non-spin-polarized r2SCAN+rVV10//rev-vdW-DF2 in VASP run on the reaction cyclo[CH(SiCl)CHCHCHCH]* → (Cp)* + SiCl* on CoSi2(110) (remark: the same calculation in rev-vdW-DF2 missed its lab check; these minima needn't be the lowest) finished: forward barrier from the local minimum just before the transition state = 0.478 eV, reverse barrier from the local minimum just after the transition state = 1.191 eV